r²SCAN+U gives MnRhIrO6 (P-31c) a compression modulus of 103 GPa. DFT (r2SCAN) gives BaMg2Ag2 (I4/mmm) a compression modulus of 38 GPa. DFT (r2SCAN) gives La2YAlO (P4/mmm) a compression modulus of 74 GPa. r²SCAN+rVV10 gives C11H21NO4 (P21) a compression modulus of 13 GPa. DFT (r2SCAN) predicts that GdZnPO (R-3m) has a compression modulus of 106 GPa. DFT (r2SCAN) gives La6Mg23Sb (Fm-3m) a compression modulus of 40 GPa. DFT (r2SCAN) gives ErNiGa2 (Cmcm) a compression modulus of 107 GPa. DFT (r2SCAN) predicts that BaPt2Ga (Pmmn) has a compression modulus of 68 GPa. r²SCAN+rVV10 gives InS (indium monosulfide) (P63/mmc) a compression modulus of 32 GPa. r²SCAN+rVV10 predicts that Sn4SbAs2 (I-42m) has a compression modulus of 39 GPa. DFT (r2SCAN) predicts that BaMg3 (Cmcm) has a compression modulus of 23 GPa. DFT (r2SCAN) gives CaRh4Ga2Si (R-3m) a compression modulus of 85 GPa.